Simulation summary

cubic Ni3Co in No. 221, at the lattice parameters of Ni3Sn by WC -> magnetic moment 1.02 μB per atom; vs lab value: unstrained Co0.25Ni0.75 (alloy, fcc, Fm-3m): saturation moment per atom = 0.876 μB (298 K)
orthorhombic K2PbSb2 in No. 72 by HSE06 -> volume 42.3 Å³ per atom
tetragonal Cs3Ag2Br in No. 123, at the lattice parameters of Cs3Ag2I by rev-vdW-DF2 -> calculated band gap 0.29 eV
trigonal Al2AuCu9 in No. 164 by MACE-MPA-0 (machine-learned potential) -> bulk modulus 130 GPa
trigonal Ti3NiCu8 in No. 164 by BEEF-vdW -> volume 13.3 Å³ per atom
tetragonal BeZnGe2As4 in No. 121 by PET-OMAD-S (machine-learned potential) -> elastic constant C44 53.86 GPa, Poisson's ratio (Hill average) 0.247, longitudinal speed of sound in a polycrystal 4.853 km/s, transverse speed of sound in a polycrystal 2.814 km/s, elastic Debye temperature 337.3 K
orthorhombic OsPSb in No. 31 by PBEsol (remark: without LO-TO splitting) -> highest zone-center phonon 460 cm⁻¹
trigonal HfZrTiTe6 in No. 156 by optB88-vdW -> density of states within about 0.2 eV of the Fermi level 0.359 states/eV per atom
cubic calcium indate in No. 227 by MGGAC (remark: doubtful) -> hole mass (harmonic mean over directions) 1.838 m_e
rhombohedral Ga2SnSiSe2 in No. 160 by LC-ωPBE -> calculated smallest direct gap 4.165 eV
orthorhombic TlInZnSiTe4 in No. 23 by HISS -> calculated smallest direct gap 0.685 eV
tetragonal Ti5S4 in No. 87 by r2SCAN -> density of states within about 0.2 eV of the Fermi level 0.779 states/eV per atom
hexagonal WSSe in No. 187, applied [1-100]–[0001] shear of +2.4% by HSE06+D3 -> lowest optical phonon at the zone centre (negative if imaginary) 19.95 cm⁻¹
monoclinic silver metaborate in No. 15 by rev-vdW-DF2 -> bulk modulus 82 GPa
orthorhombic CaAg4P2 in No. 65, (001) plane strained biaxially by -1.6% by PET-MAD-S 1.6 (machine-learned potential) -> volume 18.2 Å³ per atom
rhombohedral Ga4N2PAs in No. 160 by PBEsol (remark: without LO-TO splitting) -> highest zone-center phonon 606 cm⁻¹
tetragonal Y3LiCu2 in No. 123, at the lattice parameters of Y3PdCu2 by LDA (VWN) -> density of states within about 0.2 eV of the Fermi level 0.717 states/eV per atom
cubic MnRhPtGa in No. 216 by r2SCAN-L -> density of states within about 0.2 eV of the Fermi level 0.416 states/eV per atom, mean Fermi velocity 5.289 10⁵ m/s, spin polarisation near the Fermi level 4.77 %, largest spin moment on one atom 3.863 μB
monoclinic HfZrS4 in No. 10 by LDA (remark: doubtful: it includes the strain energy of another functional's geometry) -> energy of mixing from HfS2 and ZrS2 in the R-3m structure 0.725 meV/atom
monoclinic MgHg2Zn3S6 in No. 8 by r2SCAN -> volume 22.0 Å³ per atom
In3GaAs4 in Pmm2 by PET-MAD-S 1.6 (machine-learned potential) -> mean lattice thermal conductivity at 300 K 15.22 W/(m K), mean lattice thermal conductivity at 300 K with a single isotope of each element 15.26 W/(m K); vs lab value: Ga0.25In0.75As (alloy, F-43m): thermal conductivity = 0.08 W/(cm K) (polycrystal, 300 K)
cubic Ni2Sn in No. 227 by HSE06 (remark: without LO-TO splitting) -> highest zone-center phonon 340 cm⁻¹
orthorhombic MnAu2 in No. 71 by HSE06 -> volume 17.1 Å³ per atom
beta-tin nitride by PBEsol -> elastic Debye temperature 304.2 K